Simulation summary

We ran r²SCAN on a (01-12)-oriented surface of rhombohedral Sc4Ba3O9 (space group R-3, #148) and found that its ionization potential (IP) is 4.29 eV.